DFT results

formula, case, theory, remark, maximum O displacement from the ideal position [Å]
SrHfO3 perovskite (2 Al_Hf + 1 O vacancy per 8 f.u.), "lowest arrangement found, stress-free, space group Amm2", r2SCAN+rVV10, not checked against measurements, 0.55
perovskite SrHfO3 with 6 Ba for Sr in 8 formula units, "one quasi-random cell, stress-free, space group P2/m", r2SCAN+rVV10, not checked against measurements; its symmetry isn't settled, 0.23
"(Zn, Ta) co-doped rutile TiO2 with 1 Zn and 2 Ta on Ti sites in 8 formula units", "Imm2 symmetry, lowest in energy of the configurations tested, relaxed at zero stress", r2SCAN+rVV10, not checked against measurements, 0.13
perovskite SrTiO3 with 1 Ca for Sr in 8 formula units, "stress-free, space group P1", r2SCAN+rVV10, not checked against measurements, 0.27